C2H4AlCl4Cu (Pna21) by r²SCAN+rVV10 -> hole eff. mass (c direction) 5.2 m₀, mh* (∥ a) 20 m₀
Sr2Au4In3Al (P-4m2) by r²SCAN -> Sr 4d partial density of states at the Fermi level per eV per Sr atom 0.51, Au 5d partial density of states at the Fermi level per eV per Au atom 0.082, In 5s partial density of states at the Fermi level per eV per In atom 0.054, In 5p partial density of states at the Fermi level per eV per In atom 0.58, Al 3p partial density of states at the Fermi level per eV per Al atom 0.49
CaSb3F15 (P212121) by r²SCAN -> formation energy per atom -2.80 eV per atom
alpha-manganese selenide (Fm-3m) by r²SCAN -> density-of-states mass of conduction electrons 2.5 m₀, Nc at 300 K 1e+20 cm^-3, ΔE to next CB (same spin) 0.38 eV, effective hole mass 0.37 m₀, hole DOS effective mass 0.82 m₀, effective density of states for holes at T = 300 K 1.9e+19 cm^-3
SrPt4Si4 (I4/m) by r²SCAN -> mean Bader charge on strontium atoms 1.49 e, mean Bader charge on platinum atoms -1.58 e, mean Bader charge on silicon atoms 1.21 e
C2H12Cl2N8O10Sr (P-1) by r²SCAN+rVV10 shifted to the HSE06 gap -> refractive index at 589 nm for light polarized at 31° to b 1.57, n(589 nm) at 61° from the a axis 1.59, n(589 nm) at 29° from the a axis 1.64
Sc4Hf3NbN8 (R-3m) by r²SCAN -> unscreened plasma frequency 5.17 eV, Fermi-surface rms average of vF 6.64 ×10⁵ m/s, electrical resistivity times electron MFP 13.0 ×10⁻¹⁶ Ω m², lowest plasma frequency ωp 4.88 eV, largest principal value of ωp 5.32 eV, electrical resistivity times electron mean free path (ρ·λ) for transport along the best axis 12.3 ×10⁻¹⁶ Ω m²
ScGdCs2S4 (P-3m1) by r²SCAN+rVV10 -> minimum scandium–sulfur bond distance d_min 2.66 Å, minimum gadolinium–sulfur bond distance d_min 2.76 Å, minimum cesium–sulfur bond distance d_min 3.43 Å
CuZrMgSc (P4mm) by r²SCAN -> mean Bader basin volume V_Bader of Sc 12.7 Å^3, mean Bader basin volume V_Bader of Mg 8.7 Å^3, mean Bader basin volume V_Bader of Zr 31.5 Å^3, mean Bader basin volume V_Bader of Cu 26.0 Å^3
C2H16N2Na4O16P4Zn (P-1) by r²SCAN+rVV10 shifted to the HSE06 gap -> direct absorption onset at α = 1 μm⁻¹ 7.48 eV, calculated E_onset − Eg 0.83 eV, direct absorption onset at α = 10 μm⁻¹ 8.14 eV, α at 589 nm (direct transitions only) 0.00 per μm, ideal PCE at 0.5 μm absorber thickness (direct transitions only) 0.0 %
Ga4Cu4Y3 (Immm) by r²SCAN -> V/N 17.9 Å³/atom
Y4GaCSb (Cmcm) by r²SCAN -> incompressibility 73 GPa